First-principles data

Compound	Symmetry	Case	Method	Remark	Energy of substitution [eV]
TaW2SnS8	-	chlorine substitutional on sulfur (next to 3 W) in a sheet, substitution level 1/32	DFT-r2SCAN	-	0.17
tetragonal AgCd2GaTe4	I-42m, No. 121	aluminum substitutional on gallium, substitution level 1/4	DFT-r2SCAN	-	-0.44
h-YInO3	-	silicon substitutional on indium, substitution level 1/6	DFT (LDA)	doubtful: it includes the strain energy of another functional's geometry	-2.10
BaPbSn2O6	Pmm2	K substituting for Ba, 1 in 4	PET-OMat-S (machine-learned potential)	-	3.77
monoclinic Sc8Ru2Al	Cm, No. 8	zirconium substitutional on scandium (5-fold site), substitution level 1/24	DFT-r2SCAN	-	0.49
RuB2	Pmmn	Ga substituting for Ru, 1 in 8	r2SCAN-L	-	3.26
cubic Mg2Sc6CO	Fm-3m, No. 225	cadmium substitutional on magnesium, substitution level 1/6	DFT-PBEsol	-	-0.94
CdSnPAs	P1	Se substituting for P, 1 in 10	PET-OMat-S+D3(BJ) (machine-learned potential)	-	-0.44
hexagonal Ba4PdCuZn2	P-6m2, No. 187	lithium substitutional on zinc (next to 3 Pd), substitution level 1/8	DFT-HSE06	-	0.38
tetragonal CaFeNiSi2	I-4m2, No. 119	molybdenum substitutional on iron, substitution level 1/5	DFT (LDA)	doubtful: it includes the strain energy of another functional's geometry	1.03
hexagonal WMo3Se8	P-6m2, No. 187	antimony substitutional on tungsten, substitution level 1/4	PET-OMat-S+D3(BJ) (machine-learned potential)	-	4.30
trigonal Cu2Al3	P-3m1, No. 164	arsenic substitutional on copper, substitution level 1/12	DFT-HSE06	doubtful	1.19
HfGeSe	P4/nmm	Cl substituting for Se, 1 in 16	r2SCAN+D3(BJ)	doubtful	0.48
tetragonal AlB2As3	I-4m2, No. 119	germanium substitutional on aluminum, substitution level 1/9	DFT (LDA)	doubtful: it includes the strain energy of another functional's geometry	1.41
Sc4RhCo2Zn	R-3m	Pt substituting for Rh, 1 in 4	DFT-r2SCAN	-	-0.80
Co3PdN	Pm-3m	In substituting for Pd, 1 in 8	DFT-HSE06	-	0.83
orthorhombic Zr5Si3	Fmmm, No. 69	molybdenum substitutional on zirconium (14-fold site), substitution level 1/20	DFT (LDA)	doubtful: it includes the strain energy of another functional's geometry	0.27
CaAl4	I4/mmm	La substituting for Ca, 1 in 9	r2SCAN+SOC	-	-0.80
tetragonal FeCoAl2	P4/mmm, No. 123	iridium substitutional on cobalt, substitution level 1/8	DFT-PBEsol	-	-0.56
hexagonal Y5Sn3	P63/mcm, No. 193	lutetium substitutional on yttrium (15-fold site), substitution level 1/20	rev-vdW-DF2	doubtful: it includes the strain energy of another functional's geometry	0.30
trigonal Ge9Si7	P3m1, No. 156	antimony substitutional on germanium (site 6 of 9), substitution level 1/27	DFT-r2SCAN	-	1.16
ZrNi2Si2	I4/mmm	Cu substituting for Ni, 1 in 10	MACE-MPA-0 (machine-learned potential)	-	0.82
rhombohedral LiN3	R-3m, No. 166	oxygen substitutional on nitrogen (1-fold site), substitution level 1/24	rSCAN	doubtful: it includes the strain energy of another functional's geometry	0.96
tetragonal Ti2MnIr2NiAl2	P-4m2, No. 115	gold substitutional on iridium (site 1 of 2), substitution level 1/8	optB88-vdW	doubtful: it includes the strain energy of another functional's geometry	1.75
trigonal HgZn2S2Te	P3m1, No. 156	phosphorus substitutional on tellurium (next to 4 Zn), substitution level 1/8	DFT-r2SCAN	-	0.54
trigonal GeSi5C5Sn	P3, No. 143	vanadium substitutional on silicon (site 1 of 3), substitution level 1/15	PET-OMat-S (machine-learned potential)	-	1.61
Sr2Au2Bi	P4/mbm	In substituting for Au, 1 in 12	DFT-PBEsol	-	0.65
orthorhombic Nb3N	Pnma, No. 62	hafnium substitutional on niobium (14-fold site), substitution level 1/24	DFT-PBEsol	-	-0.36
trigonal TaB2	P-3m1, No. 164	yttrium substitutional on tantalum, substitution level 1/18	DFT-r2SCAN	-	-0.21
tetragonal Cr3MnGa2	P4mm, No. 99	tin substitutional on gallium (next to 6 Cr, 4 Ga and 4 Mn), substitution level 1/8	DFT-HSE06	doubtful: it includes the strain energy of another functional's geometry	1.27
C15 TiCo2	-	niobium substitutional on titanium, substitution level 1/8	DFT-HSE06	-	0.45
monoclinic Ga2AlN3	Cc, No. 9	cadmium substitutional on aluminum, substitution level 1/6	r2SCAN+rVV10	doubtful: it includes the strain energy of another functional's geometry	6.18